Simulation summary

amorphous InZnO_x (In/Zn = 2/1), In atom (bonded to 5 O at 2.09 to 2.22 Å), pristine, quenched model 7 by HSE06 on r²SCAN geometries (remark: such values missed their lab check, which had only other elements; a learned potential made the glass; the sign means little, as η is near 1) -> C_Q(¹¹⁵In) 166 MHz
amorphous InZnO_x (In/Zn = 5/1), In atom (bonded to 5 O; 2.69 Å from the defect) at interstitial H (charge +1; as a hydroxyl; nearest metals In at 2.5 Å, In at 2.6 Å, In at 2.7 Å, In at 2.8 Å and Zn at 2.9 Å) by DFT-r2SCAN (remark: such values missed their lab check, which had only other elements; a learned potential made the glass) -> C_Q(¹¹⁵In) -275 MHz, EFG asymmetry parameter η 0.67
amorphous InGaO_x (In/Ga = 2/1), In atom (bonded to 5 O; to 4 O without the defect; 3.71 Å from the defect) at an O vacancy with one H 2.6 Å away (charge -1; as H on metal; the missing O was bonded to 2 In and 1 Ga; the metals nearest to the vacant site are In at 1.4 Å, In at 1.9 Å, Ga at 2.2 Å, In at 3.4 Å and In at 3.4 Å) by HSE06 on r²SCAN geometries (remark: such values missed their lab check, which had only other elements; a learned potential made the glass; metals trap two of the electrons, and in HSE06 such forms are almost never as stable as charge +1) -> C_Q(¹¹⁵In) 236 MHz
amorphous In-Ga-Zn-O (In:Ga:Zn = 3:1:1), In atom (bonded to 4 O; to 5 O without the defect; 2.33 Å from the defect) at an O vacancy (charge 0; the missing O was bonded to 4 In; nearest metals In at 1.9 Å, In at 2.3 Å, In at 2.6 Å, In at 2.6 Å and In at 2.8 Å) by DFT-r2SCAN (remark: such values missed their lab check, which had only other elements; a learned potential made the glass; it may ionize in a larger cell) -> C_Q(¹¹⁵In) -348 MHz, EFG asymmetry parameter η 0.53
amorphous In-Ga-Zn oxide (In:Ga:Zn = 3:2:1), In atom (bonded to 6 O and 1 H; to 6 O without the defect; 2.32 Å from the defect) at interstitial H (charge -1; as H on metal; nearest metals Ga at 1.5 Å, In at 2.3 Å, Ga at 3.4 Å, Ga at 3.7 Å and Zn at 3.8 Å) by HSE06 on r²SCAN geometries (remark: such values missed their lab check, which had only other elements; a learned potential made the glass; usually not the lowest form at this charge; includes a lasting rearrangement of the glass; the sign means little, as η is near 1) -> C_Q(¹¹⁵In) -159 MHz
non-crystalline In2O3, In atom (bonded to 5 O; to 6 O without the defect; 2.45 Å from the defect) at an O vacancy holding two H (charge 0; as two H on metals; the missing O was bonded to 4 In; nearest metals In at 2.0 Å, In at 2.2 Å, In at 2.3 Å, In at 2.4 Å and In at 3.3 Å) by DFT-r2SCAN (remark: such values missed their lab check, which had only other elements; a learned potential made the glass) -> C_Q(¹¹⁵In) 108 MHz, EFG asymmetry parameter η 0.63
amorphous In-Ga-Zn-O (In:Ga:Zn = 2:3:1), In atom (with a share of the trapped electrons; neighbours O at 2.12, 2.19, 2.23 and 2.45 Å; nearest metal In at 2.75 Å; 2.91 Å from the defect) at interstitial H (charge -1; as a hydroxyl; nearest metals Ga at 2.5 Å, In at 2.7 Å, Ga at 2.9 Å, In at 2.9 Å and Ga at 3.1 Å) by HSE06 on r²SCAN geometries (remark: such values missed their lab check, which had only other elements; a learned potential made the glass; metals trap two of the electrons, and in HSE06 such forms are almost never as stable as charge +1) -> C_Q(¹¹⁵In) -418 MHz, EFG asymmetry parameter η 0.43
amorphous In-Ga oxide (In:Ga = 3:1), In atom (bonded to 6 O; 3.69 Å from the defect) at interstitial H (charge -1; as H on metal; nearest metals In at 1.8 Å, In at 1.9 Å, In at 2.9 Å, In at 3.2 Å and In at 3.3 Å) by HSE06 on r²SCAN geometries (remark: such values missed their lab check, which had only other elements; a learned potential made the glass; usually not the lowest form at this charge) -> C_Q(¹¹⁵In) -243 MHz
amorphous In-Ga-Zn-O (In:Ga:Zn = 10:1:1), In atom (bonded to 6 O at 2.07 to 2.39 Å), pristine, quenched model 5 by HSE06 on r²SCAN geometries (remark: such values missed their lab check, which had only other elements; a learned potential made the glass) -> C_Q(¹¹⁵In) -139 MHz